{"compound": "an O vacancy near the interface of SiO2 on 4H-SiC(1-100)", "system": "2.6 Å into the amorphous SiO2 from interface 2, at a site bonded to 2 Si", "method": "HSE06", "remark": "one site in one model; a metastable level; this method missed its lab check", "trap energy E_T − E_V for the +2/+1 transition, with E_V of 4H-SiC [eV]": 0.51, "E_C − ε(+2/+1) of 4H-SiC [eV]": 2.63, "(+2/+1) charge transition level above the a-SiO2 VBM [eV]": 2.94, "trap level (+2/+1) below E_C of a-SiO2 [eV]": 4.54}